{"formula": "diamond cubic silicon", "sg": "Fd-3m, cubic", "case": "F_i–Sn_Si center, charge 0, spin 1/2, about Cs symmetry, nucleus: Si with 3 Si at 2.33 to 2.34 Å and 1 Sn at 2.51 Å, 2.51 Å from the atom with the most spin, mean of 2 alike", "xc": "PBEsol on HSE06 geometries", "remark": "this charge is never the stable one; probably depends on the cell's size", "Voronoi atomic spin population ρ [electrons]": 0.033}
{"formula": "4H-SiC", "sg": "P63mc", "case": "vacancy of Si, 4H polytype, charge -3, spin 1/2, on the quasi-cubic site of Si, about Cs symmetry, nucleus: C with 4 Si at 1.87 to 1.91 Å, 3.15 Å from the atom with the most spin", "xc": "r²SCAN on HSE06 geometries", "Voronoi atomic spin population ρ [electrons]": 0.019}
{"formula": "sinoite (disilicon dinitride oxide)", "case": "V_N–B_Si center, charge -1, spin 1/2, about C1 symmetry, nucleus: Si with 1 O at 1.62 Å and 3 N at 1.73 to 1.74 Å, 2.91 Å from the atom with the most spin", "xc": "DFT-HSE06", "remark": "this charge is never the stable one", "Voronoi atomic spin population ρ [electrons]": 0.009, "site-projected net spin of s character (PAW sphere) [electrons]": 0.004, "l = 1 component of the spin population in the atom's PAW sphere [electrons]": 0.004, "d-orbital spin population in the atom's PAW sphere [electrons]": 0.001}
{"formula": "beta-silicon nitride", "case": "Ti_i, charge 0, spin 1, about Ci symmetry, nucleus: Si with 4 N at 1.74 to 1.76 Å, 2.71 Å from the atom with the most spin, mean of 2 alike", "xc": "PBEsol on HSE06 geometries", "remark": "this charge is never the stable one", "Voronoi atomic spin population ρ [electrons]": -0.008}
{"formula": "zincblende SiGe", "case": "H_i–C_Si center, an ordered alloy, charge 0, spin 1/2, about C3v symmetry, nucleus: Ge with 4 Si at 2.39 to 2.40 Å, 3.65 Å from the atom with the most spin, mean of 3 alike", "xc": "DD-PBE0 on HSE06 geometries", "Voronoi atomic spin population ρ [electrons]": 0.032}
{"formula": "HZO", "sg": "Pc, monoclinic", "case": "V_O–C_O center, polar orthorhombic phase, Hf and Zr in alternate (001) planes, charge -1, spin 1/2, on the O site with 1 Hf and 2 Zr at a mean 2.11 Å and the O site with 2 Hf and 2 Zr at a mean 2.19 Å, about C1 symmetry, nucleus: Hf with 6 O at 2.09 to 2.29 Å and 1 C at 2.15 Å, 6.14 Å from the atom with the most spin", "xc": "DD-PBE0 on HSE06 geometries", "remark": "this charge is never the stable one", "Voronoi atomic spin population ρ [electrons]": 0.018}
{"formula": "bixbyite In2O3", "sg": "Ia-3", "case": "F on O's site next to interstitial F, charge +1, spin 1/2, about C1 symmetry, nucleus: F with 3 In at 2.16 to 2.31 Å, 1 O at 2.39 Å and 1 F at 2.41 Å, part of the defect, 2.39 Å from the atom with the most spin", "xc": "r²SCAN on HSE06 geometries", "Voronoi atomic spin population ρ [electrons]": 0.032}
{"formula": "low quartz (silicon dioxide)", "case": "Cu_i, charge +2, spin 1/2, about C1 symmetry, nucleus: Si with 4 O at 1.57 to 1.69 Å, 2.76 Å from the atom with the most spin, the higher in isotropic coupling's size of 2 such", "xc": "DD-PBE0 on HSE06 geometries", "Voronoi atomic spin population ρ [electrons]": 0.000}
{"formula": "m-hafnium dioxide", "case": "Fe_i, charge +2, spin 2, about Ci symmetry, nucleus: Hf with 7 O at 2.04 to 2.24 Å and 1 Fe at 2.54 Å, 2.54 Å from the atom with the most spin, mean of 2 alike", "xc": "DFT-HSE06", "Voronoi atomic spin population ρ [electrons]": -0.022, "site-projected net spin of s character (PAW sphere) [electrons]": -0.001, "l = 1 component of the spin population in the atom's PAW sphere [electrons]": -0.001, "d-orbital spin population in the atom's PAW sphere [electrons]": -0.020}
{"formula": "wurtzite aluminum nitride", "case": "H_i–V_Al center, charge -1, spin 1/2, about Cs symmetry, nucleus: N with 3 Al at 1.80 to 1.82 Å, 3.36 Å from the atom with the most spin, mean of 2 alike", "xc": "r²SCAN on HSE06 geometries", "Voronoi atomic spin population ρ [electrons]": 0.075}
{"formula": "wurtzite gallium(III) nitride", "case": "V_Ga–Si_Ga center, charge +1, spin 3/2, about C1 symmetry, nucleus: Si with 4 N at 1.71 to 1.81 Å, part of the defect, 5.15 Å from the atom with the most spin", "xc": "DFT-HSE06", "remark": "a state with opposed spins is lower; the ground state is unsure", "Voronoi atomic spin population ρ [electrons]": 0.000, "l = 1 component of the spin population in the atom's PAW sphere [electrons]": -0.001, "d-orbital spin population in the atom's PAW sphere [electrons]": 0.001}
{"formula": "baddeleyite (zirconium oxide)", "case": "As_O, charge +2, spin 1/2, on the O site with 3 Zr at a mean 2.09 Å, about C1 symmetry, nucleus: O with 3 Zr at 2.10 to 2.23 Å and 1 As at 2.28 Å, 2.28 Å from the atom with the most spin", "xc": "r²SCAN on HSE06 geometries", "remark": "this charge is never the stable one", "Voronoi atomic spin population ρ [electrons]": 0.059}
{"formula": "ZrSiO4", "sg": "I41/amd", "case": "vacancy of Si, charge -1, spin 1/2, about C1 symmetry, nucleus: Si with 4 O at 1.62 to 1.63 Å, 2.94 Å from the atom with the most spin", "xc": "PBEsol on HSE06 geometries", "remark": "the state is in doubt", "Voronoi atomic spin population ρ [electrons]": 0.000}
{"formula": "carbon", "sg": "Fd-3m, cubic", "case": "Cl_C, charge +1, spin 1, about C2v symmetry, nucleus: C with 4 C at 1.53 to 1.56 Å, 2.55 Å from the atom with the most spin, mean of 2 alike", "xc": "r²SCAN on HSE06 geometries", "Voronoi atomic spin population ρ [electrons]": 0.017}
{"formula": "alpha-aluminium oxide", "sg": "R-3c, rhombohedral", "case": "N_O–N_O center, charge +1, spin 1/2, about C1 symmetry, nucleus: Al with 5 O at 1.84 to 1.99 Å and 1 N at 1.93 Å, 1.93 Å from the atom with the most spin", "xc": "PBEsol on HSE06 geometries", "Voronoi atomic spin population ρ [electrons]": 0.002}
{"formula": "rutile stannic oxide", "case": "Mg_Sn, charge 0, spin 1, about C2v symmetry, nucleus: Sn with 6 O at 2.05 to 2.08 Å, 4.82 Å from the atom with the most spin, mean of 4 alike", "xc": "DD-PBE0 on HSE06 geometries", "Voronoi atomic spin population ρ [electrons]": 0.000}